First-principles data

formula & symmetry & theory & remark & highest-frequency Γ mode without LO–TO splitting [cm^-1] \\
\hline
Co$_3$PbZn$_2$ & P$\bar{3}$m1 & PET-OMat-S (machine-learned potential) & without LO-TO splitting & 226 \\
FeCuO3 & R-3 & PET-OMat-S (machine-learned potential) & without LO-TO splitting & 552 \\